DFT results

Sr2LaInTe4 (space group No. 10); r²SCAN+rVV10 shifted to the HSE06 gap; n_∞: 2.79; electronic contribution to the dielectric constant: 7.77; n(589 nm): 3.34; long-wavelength birefringence: 0.157; birefringence Δn at 589 nm: 0.616; E_onset (direct absorption, α = 1/μm): 1.85 eV
AlTiV2O6 (space group R3); r²SCAN+U shifted to the HSE06 gap; n_∞: 2.66; electronic contribution to the dielectric constant: 7.09; n(589 nm): 2.67; long-wavelength birefringence: 0.294; birefringence Δn at 589 nm: 0.465; E_onset (direct absorption, α = 1/μm): 1.40 eV
K3Pa2UN6 (space group No. 12); r²SCAN shifted to the HSE06 gap; n_∞: 2.28; electronic contribution to the dielectric constant: 5.19; n(589 nm): 2.37; long-wavelength birefringence: 0.347; birefringence Δn at 589 nm: 0.394; Abbe number (ν_d): 17
pyrope (Mg3Al2Si3O12); r²SCAN shifted to the HSE06 gap; n_∞: 1.68; electronic contribution to the dielectric constant: 2.81; n(589 nm): 1.69; Abbe number (ν_d): 84; E_onset (direct absorption, α = 1/μm): 7.71 eV; theoretical absorption onset energy minus bandgap: 0.65 eV; vs observed: refractive index 1.714 (pyrope, at 589 nm, approximate)
KPbVCl6 (space group No. 149); r²SCAN+U+rVV10 shifted to the HSE06 gap; n_∞: 1.82; electronic contribution to the dielectric constant: 3.33; n(589 nm): 1.90; long-wavelength birefringence: 0.091; birefringence Δn at 589 nm: 0.137; E_onset (direct absorption, α = 1/μm): 2.48 eV
Ac2OsO6 (space group P21/c); r²SCAN shifted to the HSE06 gap; n_∞: 2.28; electronic contribution to the dielectric constant: 5.18; n(589 nm): 2.40; long-wavelength birefringence: 0.241; birefringence Δn at 589 nm: 0.352; E_onset (direct absorption, α = 1/μm): 1.61 eV
Ca2MoO4 (space group No. 61); r²SCAN+U shifted to the HSE06 gap; n_∞: 2.13; electronic contribution to the dielectric constant: 4.54; n(589 nm): 2.22; long-wavelength birefringence: 0.052; birefringence Δn at 589 nm: 0.078; E_onset (direct absorption, α = 1/μm): 1.99 eV
Fr2AgInBr6 (space group No. 225); r²SCAN+rVV10 shifted to the HSE06 gap; n_∞: 2.04; electronic contribution to the dielectric constant: 4.14; n(589 nm): 2.19; E_onset (direct absorption, α = 1/μm): 2.22 eV; theoretical absorption onset energy minus bandgap: 0.92 eV; E_onset (direct absorption, α = 10/μm): 3.30 eV
Na2Ca2US6 (space group No. 12); r²SCAN+rVV10 shifted to the HSE06 gap; n_∞: 2.26; electronic contribution to the dielectric constant: 5.09; n(589 nm): 2.44; long-wavelength birefringence: 0.120; birefringence Δn at 589 nm: 0.172; E_onset (direct absorption, α = 1/μm): 2.79 eV
YBiO2Se (space group No. 11); r²SCAN shifted to the HSE06 gap + spin-orbit coupling; n_∞: 2.60; electronic contribution to the dielectric constant: 6.77; n(589 nm): 2.84; long-wavelength birefringence: 0.159; birefringence Δn at 589 nm: 0.215; E_onset (direct absorption, α = 1/μm): 2.78 eV
CoV2O6 (space group Amm2); r²SCAN+U shifted to the HSE06 gap; n_∞: 2.06; electronic contribution to the dielectric constant: 4.23; n(589 nm): 2.16; long-wavelength birefringence: 0.121; birefringence Δn at 589 nm: 0.088; E_onset (direct absorption, α = 1/μm): 2.73 eV
CuHgSI (space group No. 33); r²SCAN+rVV10 shifted to the HSE06 gap; n_∞: 2.62; electronic contribution to the dielectric constant: 6.85; n(589 nm): 2.99; long-wavelength birefringence: 0.202; birefringence Δn at 589 nm: 0.394; E_onset (direct absorption, α = 1/μm): 1.87 eV
Rb3Sc2InS6 (space group No. 12); r²SCAN+rVV10 shifted to the HSE06 gap; n_∞: 2.28; electronic contribution to the dielectric constant: 5.19; n(589 nm): 2.42; long-wavelength birefringence: 0.134; birefringence Δn at 589 nm: 0.192; Abbe number (ν_d): 11
KSrVCl6 (space group P-31c); r²SCAN+U+rVV10 shifted to the HSE06 gap; n_∞: 1.68; electronic contribution to the dielectric constant: 2.83; n(589 nm): 1.71; long-wavelength birefringence: 0.021; birefringence Δn at 589 nm: 0.021; Abbe number (ν_d): 29
Na2NiCrF7 (space group Imma); r²SCAN+U shifted to the HSE06 gap; n_∞: 1.47; electronic contribution to the dielectric constant: 2.16; n(589 nm): 1.48; long-wavelength birefringence: 0.012; birefringence Δn at 589 nm: 0.013; Abbe number (ν_d): 62
Ruddlesden–Popper SrTb2Fe2O7; r²SCAN+U shifted to the HSE06 gap; n_∞: 2.10; electronic contribution to the dielectric constant: 4.41; n(589 nm): 2.17; long-wavelength birefringence: 0.001; birefringence Δn at 589 nm: 0.006; Abbe number (ν_d): 22
C15H10ClNO (space group No. 2); r²SCAN+rVV10 shifted to the HSE06 gap; n_∞: 1.88; electronic contribution to the dielectric constant: 3.52; n(589 nm): 1.95; long-wavelength birefringence: 0.557; birefringence Δn at 589 nm: 0.655; Abbe number (ν_d): 16
TlPF6 (space group No. 166); r²SCAN shifted to the HSE06 gap + spin-orbit coupling; n_∞: 1.53; electronic contribution to the dielectric constant: 2.34; n(589 nm): 1.54; long-wavelength birefringence: 0.001; birefringence Δn at 589 nm: 0.001; Abbe number (ν_d): 53
CsBe2GaF8 (space group R-3m); r²SCAN shifted to the HSE06 gap; n_∞: 1.37; electronic contribution to the dielectric constant: 1.87; n(589 nm): 1.37; long-wavelength birefringence: 0.003; birefringence Δn at 589 nm: 0.003; Abbe number (ν_d): 110
CsKFe2Br8 (space group No. 2); r²SCAN+U+rVV10 shifted to the HSE06 gap; n_∞: 1.81; electronic contribution to the dielectric constant: 3.28; n(589 nm): 1.91; long-wavelength birefringence: 0.033; birefringence Δn at 589 nm: 0.043; Abbe number (ν_d): 8.2
C12H9Br2NO2S (space group No. 2); r²SCAN+rVV10 shifted to the HSE06 gap; n_∞: 1.82; electronic contribution to the dielectric constant: 3.31; n(589 nm): 1.87; long-wavelength birefringence: 0.265; birefringence Δn at 589 nm: 0.289; Abbe number (ν_d): 23
Tl2PbTe2 (space group R-3m); r²SCAN shifted to the HSE06 gap + spin-orbit coupling; n_∞: 5.32; electronic contribution to the dielectric constant: 28.3; n(589 nm): 5.61; long-wavelength birefringence: 0.811; birefringence Δn at 589 nm: 0.555; E_onset (direct absorption, α = 1/μm): 0.25 eV
AgCuZrSe3 (space group P21/m); r²SCAN shifted to the HSE06 gap; n_∞: 3.22; electronic contribution to the dielectric constant: 10.4; n(589 nm): 4.08; long-wavelength birefringence: 0.348; birefringence Δn at 589 nm: 0.282; E_onset (direct absorption, α = 1/μm): 1.34 eV
BaSrW2O8 (space group I-4m2); r²SCAN shifted to the HSE06 gap; n_∞: 1.79; electronic contribution to the dielectric constant: 3.22; n(589 nm): 1.82; long-wavelength birefringence: 0.079; birefringence Δn at 589 nm: 0.084; Abbe number (ν_d): 42